## KNaCr2Se4 (space group C2/m), no spin
WC results
remark: doubtful: it includes the strain energy of another functional's geometry
energy relative to the ferromagnetic start: 864.7 meV per Cr atom